Calculated properties

When a (0001)-oriented HfSn<sub>2</sub> surface (space group P6<sub>2</sub>22, #180) (12.6 Å thick) is calculated with GGA-PBEsol, the mean NN distance is 2.952 Å, the film thickness (nucleus to nucleus) is 10.37 Å and the minimum interatomic distance is 2.872 Å.
We ran GGA-PBEsol on a (11-20)-oriented Mg<sub>2</sub>AsI surface (space group P3m1, #156) (8.2 Å thick) and found that its mean NN distance is 2.642 Å, its film thickness (nucleus to nucleus) is 7.050 Å and its minimum interatomic distance is 2.542 Å.